First-principles data

Within PBEsol, Ca2ScBiO6 (space group P21/c) is found to have a calculated Eg^dir of 2.265 eV.

Within r²SCAN, SbAlTe3 (space group P-1, #2) (remark: doubtful: the gap is so narrow that the bands may be crossed or inverted) is found to have a calculated Eg^dir of 0.097 eV.

Within PBEsol, the LiPoO2Br(001) surface (space group P2_1/m, #11) (film thickness 7.2 Å) is found to have a calculated Eg^dir of 1.778 eV.

A 2D sheet of Ge2O3 (space group R-3, #148) (1 ML) was studied in HSE06, where its calculated Eg^dir equals 5.117 eV.

Within PBEsol, CuCd2GaS4 (copper cadmium gallium sulfide) (space group Cm, #8) (remark: doubtful: the gap is so narrow that the bands may be crossed or inverted) is found to have a calculated Eg^dir of 0.025 eV.

Within HSE06, the ZnCaSbH(11-20) surface (space group R3m, #160) (film thickness 4.3 Å) is found to have a calculated Eg^dir of 2.437 eV.

Within HSE06, the (010) surface of CsNa2H3 (space group Immm) (9.5 Å film) is found to have a calculated Eg^dir of 3.909 eV.

Within HSE06, the Zn3BeSeTe3(010) surface (space group Cm, #8) (film thickness 4.1 Å) is found to have a calculated Eg^dir of 3.800 eV.

Within r2SCAN+rVV10, Rb2HOCl (space group P2_1/m, #11) is found to have a calculated Eg^dir of 4.058 eV.

Within HSE06, the (010) facet of Cs2Sb (cesium antimonide) (space group Pnma, #62) (film thickness 9.5 Å) (remark: doubtful: the gap is so narrow that the bands may be crossed or inverted) is found to have a calculated Eg^dir of 0.159 eV.

YSiTe3 (space group P-31m, #162) was studied in HSE06+D3, where its calculated Eg^dir equals 1.728 eV and its direction-averaged hole mass mh (harmonic mean) equals 0.342 m_e.

the ordered BeSn0.5Si0.5P2(100) surface (space group I-4, #82) (film thickness 5.2 Å) was studied in GW (G0W0 from r2SCAN), where its calculated Eg^dir equals 1.431 eV.

Within HSE06, the (101) facet of Na4SnSe4 (sodium tin selenide) (space group P-42_1c, #114) (film thickness 10.8 Å) is found to have a calculated Eg^dir of 2.706 eV.

the AuCa2O2Br(11-20) surface (space group R-3m, #166) (film thickness 9.4 Å) was studied in HISS+SOC, where its calculated Eg^dir equals 3.664 eV.

Within HISS+SOC, RbScTe2 (rubidium scandium telluride) (space group P6_3/mmc, #194) is found to have a calculated Eg^dir of 2.344 eV.

Within PBEsol, the ordered Na0.5Li0.5BeAs(11-20) surface (space group P-3m1, #164) (film thickness 3.8 Å) is found to have a calculated Eg^dir of 1.764 eV.